Calculated properties

- am-InGaZnO4, Ga atom (bonded to 4 O; 2.40 Å from the defect) at interstitial H (charge -1; as a hydroxyl; nearest metals Ga at 2.4 Å, Ga at 2.4 Å, Zn at 2.6 Å, Zn at 3.1 Å and Zn at 3.1 Å): HSE06 on r2SCAN geometries (remark: such values missed their lab check; a learned potential made the glass; metals trap two of the electrons, and in HSE06 such forms are almost never as stable as charge +1; includes a lasting rearrangement of the glass) quadrupole coupling C_Q of ⁷¹Ga 20.5 MHz